DFT results

Zn2V4CN [P-3m1] by r²SCAN -> V–N nearest-neighbor distance 1.98 Å, V–C nearest-neighbor distance 2.00 Å, V–Zn nearest-neighbor distance 2.72 Å
Sc5HfPd4 [P4/mmm] by r²SCAN -> PDOS(EF) of scandium 3d orbitals per eV per atom of Sc 0.72, PDOS(EF) of hafnium 5d orbitals per eV per atom of Hf 1.10, PDOS(EF) of palladium 4d orbitals per eV per atom of Pd 0.16
Bi4SnCa2 [I4/mmm] by r2SCAN+rVV10 -> spectral width of the indefinite-permittivity range 0.00 eV, ⟨ε2^inter⟩ (800–2500 nm) 37
RhCoMnSb [F-43m] by r²SCAN -> R(450 nm) 44 %, R(550 nm) 51 %, R(633 nm) 43 %, R(650 nm) 41 %
PaCuPb2S5 [Cmc21] by r²SCAN -> per-atom electron population of the occupied Pa(5f) states 1.7, occupied Pa 5f band center relative to the valence band maximum -1.89 eV, per-atom electron population of the occupied S(3p) states 4.6, occupied S 3p band center relative to the valence band maximum -2.84 eV
Ba4Ti11O26 [P1] by r²SCAN -> shear elastic modulus 59.4 GPa, Young's modulus E 153 GPa, lateral contraction ratio ν 0.29, crystal density 4.61 g cm⁻³, inverse volume compressibility 114 GPa, elastic anisotropy index Aᵁ 0.43
Sr8Ba7 [P42/mnm] by r²SCAN -> average QTAIM atomic volume of Ba 60.6 Å³, average QTAIM atomic volume of Sr 63.2 Å³
Mg23Ce6Si [Fm-3m] by r²SCAN -> net magnetization 0.26 Bohr magnetons per atom
MoCuO4-III by r²SCAN -> stiffness coefficient c11 178 GPa, stiffness coefficient c12 99.6 GPa, stiffness coefficient c13 100 GPa, stiffness coefficient c22 250 GPa, stiffness coefficient c23 102 GPa, stiffness coefficient c33 189 GPa
AuBaGe2 [Cmcm] by r²SCAN -> interband imaginary permittivity ε″ at 0.5 eV 43, interband imaginary permittivity ε″ at 0.75 eV 43, interband imaginary permittivity ε″ at 1 eV 25, interband imaginary permittivity ε″ at 1.25 eV 16, interband imaginary permittivity ε″ at 1.5 eV 16, interband imaginary permittivity ε″ at 2 eV 13
OsBaCl6 [R-3m] by r2SCAN+rVV10 shifted to the HSE06 gap -> index of refraction at 589 nm for light polarized perpendicular to the c-axis 2.32, index of refraction for c-polarized light (589 nm) 2.34
Ni3W2Si [Amm2] by r²SCAN -> net magnetization 0.08 Bohr magnetons per atom
ZnCu2Pt3 [P-3m1] by r²SCAN -> interband imaginary permittivity ε″ at 0.5 eV 36, interband imaginary permittivity ε″ at 0.75 eV 28, interband imaginary permittivity ε″ at 1 eV 28, interband imaginary permittivity ε″ at 1.25 eV 33, interband imaginary permittivity ε″ at 1.5 eV 29, interband imaginary permittivity ε″ at 2 eV 24
Ba5SrGa4 [C2/m] by r²SCAN -> net magnetization 0.13 Bohr magnetons per atom
ZnMgTe2 [Pmn21] by r2SCAN+rVV10 -> computed bandgap 2.29 eV
AuPd3Ba2 [R-3m] by r²SCAN -> N(EF) including spin-orbit coupling 0.58 per eV per atom
Li4InTaO6 [C2] by HSE06 -> computed bandgap 5.55 eV
CaScPt2Ga2 [P-3m1] by r²SCAN -> spectral position of the reflectivity minimum 500 nm, R_min at the reflectivity dip 40 %
Ni3NbMg2Sb3 [Cc] by r²SCAN -> stiffness coefficient c46 0.0 GPa
Zn2Pd5ScCa2 [P4/mbm] by r²SCAN -> mean atoms-in-molecules (AIM) charge on Ca 1.39 e, mean atoms-in-molecules (AIM) charge on Sc 1.62 e, mean atoms-in-molecules (AIM) charge on Pd -0.95 e, mean atoms-in-molecules (AIM) charge on Zn 0.17 e
In2CuMg [Cmcm] by r²SCAN -> bulk modulus B 67 GPa
Bi2GdO4At [P4/mmm] by HSE06 -> computed direct band gap 1.81 eV
Sn2Ca6Ge [P-62m] by r²SCAN -> per-atom electron population of the occupied Ge(4p) states 4.5, occupied Ge 4p band center relative to the valence band maximum -1.86 eV
Cr2BaS4 [Pmmn] by r²SCAN -> shear elastic modulus 30.3 GPa, Young's modulus E 78.2 GPa, lateral contraction ratio ν 0.29, crystal density 3.85 g cm⁻³, inverse volume compressibility 61.9 GPa, elastic anisotropy index Aᵁ 0.81